| compound | system | theory | remark | VBM depth below the mean vacuum level of the two faces [eV] | χ (mean of both faces) [eV] | calculated band-gap energy (counting any surface states) [eV] |
|---|---|---|---|---|---|---|
| freestanding (111)-oriented monoclinic Hf0.5Zr0.5O2 (P21/c) thin film with a thickness of 5 cation layers | Hf and Zr on alternating planes, each surface covered with 1 NH3 per 49 Å² cell | one-shot HSE06 on r2SCAN+rVV10 orbitals and geometries | not checked against measurements; sensitive to the arrangement of H; the k-mesh can miss a band edge | 6.76 | 1.23 | 5.5 |